Compound & Space group & Functional & Magnetic moment [μB per atom] \\
\hline
cubic Pb3U & Pm-3m, no. 221 & r2SCAN & 0.0 \\